Task: estimate the r2SCAN+rVV10 result for PbSnO3 (R-3).
Answer: mass density 7.58 g/cm3 and E_coh 4.69 eV atom⁻¹
When PbSnO3 (phase not stated) is measured, the density is 8.1 g/cm³.

Task: estimate the r2SCAN result for Sr2Co2O5 (Cc).
Answer: magnetic moment per atom 0.89 μ_B/atom